Q: What does optB88-vdW//rev-vdW-DF2 give for the cleavage of adsorbed SiH₃Cl to adsorbed SiH₂Cl plus adsorbed H on Ni/Si-terminated NiSi(111) precovered to 1.9 dmap per nm² (1.54 nm² cell, dmap: 1-dimethylamino-2-propoxide) (remark: not checked against measurements; the layer rearranges into a lower form than its reference; the layer has a lower arrangement that the search missed)?
A: The reaction energy for separately adsorbed reactants and products is -0.94 eV.

Q: What does RPBE//rev-vdW-DF2 give for the dissociation of adsorbed SiH₃F into adsorbed SiH₃ and F on the Si/Ti-terminated Ti₅Si₃(0001) surface (remark: not checked against measurements; the program warned about an electronic state)?
A: The reaction energy for separately adsorbed reactants and products is -0.82 eV.